DFT results

Calculations on the (110) face of Cr3Si (No. 223) (terminated by a half layer of Cr over Cr and Si) with r2SCAN yield a surface energy of 2.71 J m⁻².